Computed values

When F on O's site next to In on Hf's site in monoclinic HfO2 [P21/c] (in its lowest form at each charge) is calculated with HSEsol (remark: not checked against measurements), the lowest principal value of the force dipole tensor at defect charge q = 0 (positive when it dilates the crystal) is 1.5 eV, the P_2 (q = 0), elastic dipole tensor eigenvalue with P_1 ≤ P_2 ≤ P_3 (positive for expansion) is 3.9 eV and the P_1 in the 0 charge state (elastic dipole principal values ordered P_1 ≥ P_2 ≥ P_3, positive for dilatation of the crystal) is 6.3 eV.